Computed values

- monoclinic RbKAuP (rubidium potassium gold phosphide) (P2$_1$/m), Zn replacing Au, 1/8 substitution: PET-MAD-S 1.6 (machine-learned potential) substitutional energy 0.43 eV
- orthorhombic BaGa$_2$O$_4$ (barium gallium oxide) (Ama2), Ge replacing Ga, 1/12 substitution: PET-OMat-S (machine-learned potential) substitutional energy 0.61 eV
- SrCu2O2 (I41/amd), Fe substituting for Cu, 1 in 12: GAM (remark: doubtful: it includes the strain energy of another functional's geometry) substitutional energy 0.68 eV
- triclinic Hg$_2$Cd$_3$STe$_4$ (P1), Zn replacing Cd (next to 4 Te), 1/9 substitution: PBEsol substitutional energy -0.06 eV
- In4P3Sb (P1), Al substituting for In (site 1 of 8), 1 in 16: r2SCAN+rVV10 (remark: doubtful: it includes the strain energy of another functional's geometry) substitutional energy -0.40 eV
- β-CuPd, Ti replacing Pd, 1/16 substitution: r²SCAN substitutional energy -1.05 eV
- monoclinic PtTe$_2$ (platinum telluride) (C2/m), Nb replacing Pt, 1/12 substitution: rVV10 substitutional energy 0.56 eV
- monoclinic Ca$_3$Ir$_2$Si$_4$ (calcium iridium silicide) (C2/m), Ta replacing Ca (8-fold site), 1/9 substitution: HSE06 substitutional energy 1.67 eV
- hexagonal Zr$_3$InN$_2$ (zirconium indium nitride) (P6$_3$/mmc), P replacing N, 1/12 substitution: LDA (remark: doubtful: it includes the strain energy of another functional's geometry) substitutional energy 2.75 eV
- zeta′-SnAu$_5$, Ca replacing Sn, 1/4 substitution: PET-OMAD-S (machine-learned potential) substitutional energy -1.69 eV
- hexagonal CaHSBr (P6$_3$mc), Se replacing Br, 1/18 substitution: r²SCAN substitutional energy 2.70 eV
- Cd2Hg3Se3Te2 (Cm), Cl substituting for Se (site 3 of 3), 1 in 9: PBEsol (remark: doubtful) substitutional energy -0.29 eV
- trigonal TaNb$_2$MoC$_2$ (tantalum niobium molybdenum carbide) (P3m1), Mn replacing Ta, 1/4 substitution: HSE06 substitutional energy 2.05 eV
- monoclinic GaIn$_7$AsSb$_7$ (Cm), Te replacing Sb (site 1 of 7), 1/21 substitution: LDA (remark: doubtful: it includes the strain energy of another functional's geometry) substitutional energy -0.08 eV
- monoclinic Cd$_3$HgZn$_2$Te$_6$ (cadmium mercury zinc telluride) (Pm), P replacing Te (next to 1 Cd and 3 Zn), 1/12 substitution: r²SCAN substitutional energy 1.46 eV
- tetragonal Pd$_4$In$_3$Al intermetallic (P4/mmm), Mg replacing In (next to 1 Al, 5 In and 8 Pd), 1/12 substitution: r2SCAN+SOC (remark: doubtful: it includes the strain energy of another functional's geometry) substitutional energy -0.60 eV
- tetragonal SnMg$_2$SiAs$_4$ (I-4), Ca replacing Mg (site 2 of 2), 1/10 substitution: PET-MAD-S 1.6+D3(BJ) (machine-learned potential) substitutional energy -0.62 eV
- Al2SiO5 (Pnnm), Sb substituting for Si, 1 in 4: HSE06 substitutional energy 7.66 eV
- orthorhombic MgHg$_2$S$_3$ (magnesium mercury sulfide) (Imm2), Ga replacing Hg, 1/10 substitution: HSE06 (remark: doubtful: it includes the strain energy of another functional's geometry) substitutional energy -0.32 eV
- orthorhombic TaPd$_2$ intermetallic (Immm), Au replacing Pd, 1/18 substitution: HSE06 (remark: doubtful: the cells may differ in a second way, such as a distortion that only some of them made, so their differences needn't come from the stated change) substitutional energy 0.56 eV
- TaW3Se6Te2 (P3m1), Sb substituting for Te (next to 3 Ta), 1 in 6: rVV10 substitutional energy 0.66 eV
- tetragonal MgWRh$_2$ intermetallic (P4/mmm), Zr replacing W, 1/8 substitution: HSE06 substitutional energy -1.69 eV
- stannite HgCu$_2$GeS$_4$ (I-42m), Ca replacing Hg, 1/4 substitution: r²SCAN substitutional energy -3.72 eV
- monoclinic HgZnTe$_2$ (mercury zinc telluride) (P2), Cd replacing Zn (site 2 of 2), 1/6 substitution: SG4 (remark: doubtful: it includes the strain energy of another functional's geometry) substitutional energy 0.07 eV
- monoclinic Ga$_2$Ag$_2$SeTe$_3$ (C2), Sb replacing Te (site 2 of 2), 1/12 substitution: HSE06 (remark: doubtful: it includes the strain energy of another functional's geometry) substitutional energy 1.38 eV
- A15 V3Ge (Pm-3n), Sn substituting for V, 1 in 24: PBEsol substitutional energy 1.10 eV
- cubic TiMo$_6$Al intermetallic (Pm-3), Si replacing Al, 1/4 substitution: MACE-MPA-0 (machine-learned potential) substitutional energy -0.31 eV
- triclinic Zr$_2$WTiTe$_8$ (zirconium tungsten titanium telluride) (P-1), Sc replacing Zr, 1/6 substitution: OFR2 (remark: doubtful: it includes the strain energy of another functional's geometry) substitutional energy -0.33 eV
- delafossite CuLaO$_2$ (R-3m), Lu replacing La, 1/8 substitution: HSE06 substitutional energy 0.12 eV
- cubic HfTiAl$_4$ intermetallic (F-43m), Ga replacing Al, 1/32 substitution: LDA (remark: doubtful: it includes the strain energy of another functional's geometry) substitutional energy -0.13 eV
- SrB4O7 (Pmn21), Zn substituting for B (site 2 of 2), 1 in 16: r2SCAN-L (remark: doubtful: it includes the strain energy of another functional's geometry) substitutional energy 5.48 eV
- orthorhombic GaIn$_5$As$_3$Sb$_3$ (Pmm2), Si replacing In (site 5 of 5), 1/10 substitution: r²SCAN (remark: doubtful) substitutional energy 1.42 eV